| crystal | symmetry | system | theory | remark | result |
|---|---|---|---|---|---|
| scheelite-type yttrium orthovanadate | - | +2% uniaxial strain along [001], other dimensions held | PET-OMat-S (machine-learned potential) | - | energy difference ΔE with respect to the unstrained lattice 2.695 meV per atom; uniaxial stress (tension positive) 3.467 GPa |
| Na<sub>6</sub>OTe<sub>2</sub> | Fm-3m | - | r2SCAN | without LO-TO splitting | highest-frequency Γ mode without LO–TO splitting 436 cm-1 |
| GeAs<sub>2</sub>STe<sub>3</sub> | R3m | - | mBEEF | doubtful: it includes the strain energy of another functional's geometry | formation energy from the elements 0.01 eV per atom |
| MoZrN | P4/nmm | - | r2SCAN | - | volume per atom 13.5 Å³/atom |
| AuMgKSe<sub>2</sub> | P2/c | - | r²SCAN+D3(BJ)+SOC | - | volume per atom 26.7 Å³/atom |
| LiSnP | P3m1 | - | HSE06 | doubtful: it includes the strain energy of another functional's geometry | formation energy from the elements -0.33 eV per atom |
| InAg<sub>3</sub> | P-6m2 | - | r2SCAN | - | ρ<sub>calc</sub> 9.650 g/cm3; mean nearest-neighbor separation 2.901 Å; unit cell dimension a 3.052 Å; lattice parameter c 9.351 Å; average distance from the In site to its 12 nearest neighbors 3.017 Å |
| ZrHfCTe | P-6m2 | - | LDA | - | volume per atom 16.9 Å³/atom |
| RuAl<sub>2</sub> | Pmmm | - | PBEsol+DMFT | - | largest lasting magnetic moment of any d shell in the paramagnetic regime 0.000 μ_B; maximum equal-time d-shell moment 1.372 μ_B; m*/m<sub>band</sub> 1.079 |
| Si<sub>4</sub>GeSn<sub>3</sub> | Pmm2 | +0.8% biaxial strain in the (010) plane | vdW-DF3-opt1 | - | N(E) within ~0.2 eV of E<sub>F</sub> 0.042 states/eV per atom |
| BeSrSbH | P3m1 | +3% uniaxial strain along [0001], other dimensions held | HSE06 | - | calculated band gap 1.92 eV |
| SnIn<sub>2</sub>CaO<sub>6</sub> | R3 | - | PBEsol | without LO-TO splitting | highest-frequency Γ mode without LO–TO splitting 594 cm-1 |
| PbSnGe<sub>2</sub>Si<sub>2</sub> | P-1 | - | vdW-DF2 | - | calculated band gap 0.00 eV |
| PbAsO<sub>2</sub>I | Cmcm | - | rSCAN | - | formation energy from the elements -1.16 eV per atom |
| BiAlGaSb | Cc | - | r2SCAN | - | lowest zone-center optical phonon frequency (negative if imaginary) 48.65 cm-1 |
| CaLaCu | Cmcm | - | HSE06 | - | lowest zone-center optical phonon frequency (negative if imaginary) 46.82 cm-1 |